Simulation summary

Crystal; Symmetry; Theory; (ρλ)_max (worst transport axis) [×10⁻¹⁶ Ω m²]
hexagonal Mn2NiN; P6_3/mmc, hexagonal; r2SCAN; 21.6